| Formula | Space group | Theory | Remark | Heat of formation [eV/atom] |
|---|---|---|---|---|
| Rb2MnPbS4 | I-42m | AM05 | not the ground state; doubtful: it includes the strain energy of another functional's geometry | -0.6 |
| CsIrS2 | #194 | DFT-PBEsol | - | -0.7 |